First-principles data

Ru-Co-Ag compound RuCo2Ag (P3m1), pressurized to 3 GPa; r2SCAN; (V − V_0)/V_0: -1.538 %
LiZn2ScSe4 (lithium zinc scandium selenide) (I-42m), pressurized to 1 GPa; r2SCAN; (V − V_0)/V_0: -1.960 %
Mo-Ru-Ni compound MoRu2Ni (P-6m2), pressurized to 1.5 GPa; r2SCAN; (V − V_0)/V_0: -0.533 %
AgHg2AlTe4 (silver mercury aluminum telluride) (I-42m), pressurized to 1.5 GPa; HSE06; (V − V_0)/V_0: -3.191 %
CaGeTe2 (R-3m), pressurized to 1 GPa; r2SCAN; (V − V_0)/V_0: -2.115 %
Ba-Pt-Zn compound BaPt2Zn2 (I4/mmm), pressurized to 1 GPa; r2SCAN; (V − V_0)/V_0: -1.081 %
Rb2KTcO4 (rubidium potassium technetium oxide) (I-4), pressurized to 2.5 GPa; r2SCAN; (V − V_0)/V_0: -7.019 %
SnSe2 (tin selenide) (R-3m), pressurized to 1.5 GPa; r2SCAN+rVV10; (V − V_0)/V_0: -4.827 %
La2Ru2GeSi (P4mm), pressurized to 8 GPa; r2SCAN; (V − V_0)/V_0: -8.522 %
ZrTiAs (zirconium titanium arsenide) (I4/mmm), pressurized to 10 GPa; r2SCAN; (V − V_0)/V_0: -5.937 %
In2GaP2Sb (I-4m2), pressurized to 0.5 GPa; r2SCAN; (V − V_0)/V_0: -0.785 %
MgHgS2 (magnesium mercury sulfide) (R-3m), pressurized to 6 GPa; HSE06; (V − V_0)/V_0: -10.95 %
MgCdGe2As4 (I-4), at 2 GPa; HSE06; (V − V_0)/V_0: -3.037 %
CoSi2 (cobalt silicide) (I4/mcm), pressurized to 3 GPa; r2SCAN; (V − V_0)/V_0: -1.486 %
V2Co3 (I4/mmm), at 4 GPa; r2SCAN; (V − V_0)/V_0: -1.767 %
zircon ScVO4, pressurized to 8 GPa; HSE06; (V − V_0)/V_0: -4.317 %